Calculated properties

Within rev-vdW-DF2, the reaction Rh(MeCp)(chd)* → Rh(MeCp)* + chd* on Rh(211) precovered with 7.3 CO per nm² (1.78 nm² cell, chd: 1,3-cyclohexadiene) (remark: this method missed its lab check on clean surfaces' barriers; the saddle has no imaginary mode on a rigid slab; the layer rearranges into a higher form than its reference, and a lower one may exist; the saddle is mainly another motion than the bond's breaking) is found to have an activation barrier from the adsorbed reactant of 1.58 eV and an energy of the transition state relative to the gas-phase reactant of -0.80 eV. Within r2SCAN+rVV10//rev-vdW-DF2, HCOO* → HCO* + O* on Pt(111) (remark: the same calculation in rev-vdW-DF2 missed its lab check) is found to have an activation barrier from the adsorbed reactant of 1.59 eV. the SiH$_4$* → SiH$_3$* + H* step on Si-terminated TaSi$_2$(10-12) at a CH$_3$O precoverage of 7.9 nm⁻² (A = 1.53 nm²) was studied in optB88-vdW//rev-vdW-DF2 (remark: the same calculation in rev-vdW-DF2 missed its lab check on clean surfaces' barriers; the surface itself rearranges; the layer rearranges into a lower form than its reference; an adsorbed state may be short-lived; it may split as it lands; the layer has a lower arrangement that the search missed; counts from the reactant's rearranged layer; the top may be too high, as its layer is in a higher form than the reactant's; the search may have missed a lower arrangement of the layer; may include a further rebuilding of the surface), where its activation barrier from the adsorbed reactant equals 0.52 eV. Within RPBE//rev-vdW-DF2, the reaction Hf(MeCp)2(NH)* → Hf(MeCp)2* + NH* on Hf/N-terminated HfN(100) (remark: an adsorbate's ring lies on the surface, and has nearly left its metal; the barrier may be far too high, as the path may not begin at the reactant's lowest pose) is found to have an activation barrier from the adsorbed reactant of 1.95 eV. surface decomposition of CH$_3$CH(CH$_3$)CH$_3$* to CH$_3$C(CH$_3$)CH$_3$* + H* on the Al termination of NiAl(100) was studied in RPBE//rev-vdW-DF2 (remark: the reactant is unbound in this method, so this means little), where its activation barrier from the adsorbed reactant equals 1.53 eV. Within r2SCAN+rVV10//rev-vdW-DF2, the reaction Co(tmeda)Cl2* → Co(CH3N(CH2)CH2CH2N(CH3)CH3)Cl2* + H* on Co/Si-terminated CoSi2(110) (tmeda: tetramethylethylenediamine) (remark: the same calculation in rev-vdW-DF2 missed its lab check) is found to have an activation barrier from the adsorbed reactant of 1.20 eV and an energy of the transition state relative to the gas-phase reactant of -0.68 eV. Within RPBE//rev-vdW-DF2, the reaction MoO2(acac)2* → MoO2(acac)* + acac* on Mo(110) precovered with 14.3 Zn per nm² (1.75 nm² cell, acac: acetylacetonate) (remark: DFT didn't follow the whole path; the reactant is unbound in this method, so this means little) is found to have an activation barrier from the adsorbed reactant of 1.20 eV. the dissociation step *SiCl(CH$_3$)$_3$ → *SiCl(CH$_3$)$_2$ + *CH$_3$ on the (110) facet of W was studied in optB88-vdW//rev-vdW-DF2 (remark: the same calculation in rev-vdW-DF2 missed its lab check; the path may rise further; a lower path, on which other bonds change too, may exist; only an estimate, as no saddle converged; further bonds break past the saddle), where its activation barrier from the adsorbed reactant equals 0.82 eV and its energy of the transition state relative to the gas-phase reactant equals 0.08 eV. the reaction Hacac* → acac* + H* on Ni/Si-terminated NiSi(010) (axes b < a < c) (Hacac: acetylacetone (enol), acac: acetylacetonate) was studied in RPBE//rev-vdW-DF2, where its activation barrier from the adsorbed reactant equals 0.37 eV and its energy of the transition state relative to the gas-phase reactant equals -0.14 eV. Within rev-vdW-DF2, the dissociation step *Ir(CH$_2$CHCH$_2$)(CH$_2$CHCH) → *Ir(CH$_2$CHCH$_2$) + *CH$_2$CHCH on the (100) facet of Ir (remark: this method missed its lab check) is found to have an activation barrier from the adsorbed reactant of 0.40 eV. Within rev-vdW-DF2, the reaction Ti(NH3)CpCl* → Ti(HCl)(NH2)(Cp)* on N/Ti-terminated TiN(100) (remark: this method missed its lab check; the path's real top is probably higher; probably too high; only an estimate, as no saddle converged; the top lies below the separated reactants or products) is found to have an activation barrier from the adsorbed reactant of 1.90 eV. Within rev-vdW-DF2, the reaction SiCl3OH* → SiCl3* + OH* on Si-terminated Mo3Si(110) precovered with 11.8 O per nm² (1.35 nm² cell) (remark: this method missed its lab check on clean surfaces' barriers; the surface itself rearranges; it may split as it lands; the layer has a lower arrangement that the search missed; only an estimate, as no saddle converged) is found to have an activation barrier from the adsorbed reactant of 1.93 eV. Within RPBE//rev-vdW-DF2, the reaction CH2CH2N(CH2)CH2* → CH2CHN(CH2)CH2* + H* on Al-terminated Ni2Al3(10-11) is found to have an activation barrier from the adsorbed reactant of 0.99 eV. the reaction Ti(CH$_3$)Cl$_3$* → TiCl$_3$* + CH$_3$* on Al-terminated Al$_3$Ti(110) precovered with 3.6 CH$_3$CH(CH$_2$)CH$_3$ per nm² (A = 1.4 nm²) was studied in optB88-vdW//rev-vdW-DF2 (remark: the same calculation in rev-vdW-DF2 missed its lab check on clean surfaces' barriers; the barrier may be too high, as the path starts above the reactants' lowest state; the layer rearranges into a higher form than its reference, and a lower one may exist; a lower path may have been missed; DFT didn't follow the whole path), where its activation barrier from the adsorbed reactant equals 1.17 eV and its energy of the transition state relative to the gas-phase reactant equals 0.40 eV. the reaction Pt(CH3)2(CO)2* → Pt(CH3)2(CO)* + CO* on Si-terminated PtSi(011) (axes b < a < c) precovered with 15.8 Si per nm² (A = 1.58 nm²) was studied in r2SCAN+rVV10//rev-vdW-DF2 (remark: the same calculation in rev-vdW-DF2 missed its lab check on clean surfaces' barriers; the surface itself rearranges; the search may have missed a lower arrangement of the layer), where its activation barrier from the adsorbed reactant equals 0.51 eV, its energy of the transition state relative to the gas-phase reactant equals -0.65 eV and its energy of the transition state less that on the clean surface, both relative to the gas equals 0.58 eV. Within RPBE//rev-vdW-DF2, the reaction SiHCH3* → CH3* + SiH* on Si-terminated HfSi(210) (axes b < c < a) is found to have an activation barrier from the adsorbed reactant of 1.19 eV. the reaction CoCp(CO)2* → Co(cyclo[CCHCHCHCH])(CO)2* + H* on Co/Si-terminated CoSi(100) precovered with 14.1 Si per nm² (1.56 nm² cell) was studied in r2SCAN+rVV10//rev-vdW-DF2 (remark: the same calculation in rev-vdW-DF2 missed its lab check on clean surfaces' barriers; the surface itself rearranges; the barrier may be too high, as the path starts above the reactants' lowest state; the slab's lower magnetic state isn't used), where its activation barrier from the adsorbed reactant equals 1.46 eV. the reaction (Cp)* → CHCHCHCHCH* on Cu(111) was studied in rev-vdW-DF2 (remark: this method missed its lab check), where its activation barrier from the adsorbed reactant equals 1.93 eV. Within rev-vdW-DF2, the bond-breaking step Al(CH$_3$)$_3$I* → Al(CH$_3$)$_2$I* + CH$_3$* on η2-CuAl(001) (b < c < a) terminated in Al/Cu (remark: this method missed its lab check) is found to have an activation barrier from the adsorbed reactant of 0.36 eV. Within r2SCAN+rVV10//rev-vdW-DF2, the elementary step AlH(CH$_3$)Cl* → AlH(CH$_3$)* + Cl* on the Al/Cu-terminated θ-CuAl$_2$(101) surface (remark: the same calculation in rev-vdW-DF2 missed its lab check) is found to have an activation barrier from the adsorbed reactant of 0.04 eV and an energy of the transition state relative to the gas-phase reactant of -1.61 eV. Within RPBE//rev-vdW-DF2, the decomposition of chemisorbed or physisorbed AlHCl to surface-bound AlH and Cl on Al/Ru-terminated RuAl(110) is found to have an activation barrier from the adsorbed reactant of 1.09 eV. Within r2SCAN+rVV10//rev-vdW-DF2, the reaction Ru(CO)4* → Ru(CO)3* + CO* on Ru/Si-terminated CsCl-type RuSi(110) precovered with 3.1 N(CH3)2 per nm² (A = 0.97 nm²) (remark: the same calculation in rev-vdW-DF2 missed its lab check on clean surfaces' barriers; the surface itself rearranges) is found to have an activation barrier from the adsorbed reactant of 0.91 eV and an energy of the transition state relative to the gas-phase reactant of -2.90 eV. the reaction RuCp2* → Ru(cyclo[CCHCHCHCH])(Cp)* + H* on Ru(10-15) precovered with 11.8 H per nm² (A = 1.69 nm²) was studied in optB88-vdW//rev-vdW-DF2 (remark: the same calculation in rev-vdW-DF2 missed its lab check on clean surfaces' barriers; an adsorbate's ring lies on the surface, and has nearly left its metal), where its activation barrier from the adsorbed reactant equals 0.52 eV. the decomposition of chemisorbed or physisorbed SiI$_3$CH$_3$ to surface-bound SiI$_2$CH$_3$ and I on Si/Ti-terminated Ti$_5$Si$_3$(0001) was studied in RPBE//rev-vdW-DF2 (remark: the program warned about an electronic state; it probably has a faster way to split; DFT didn't follow the whole path), where its activation barrier from the adsorbed reactant equals 0.21 eV and its energy of the transition state relative to the gas-phase reactant equals -0.15 eV. Within r2SCAN+rVV10//rev-vdW-DF2, Si(CH$_3$)$_3$(N(C(CH$_3$)(NCH$_3$))(CH$_3$))* → Si(CH$_3$)$_2$(N(C(CH$_3$)(NCH$_3$))(CH$_3$))* + CH$_3$* on Co(0001) (remark: the same calculation in rev-vdW-DF2 missed its lab check) is found to have an activation barrier from the adsorbed reactant of 0.79 eV and an energy of the transition state relative to the gas-phase reactant of -0.88 eV.